compound	symmetry	theory	relative energy vs. the R3 polymorph [meV/atom]
ScAlO3 perovskite	Pnma	DFT-PBEsol	-74.56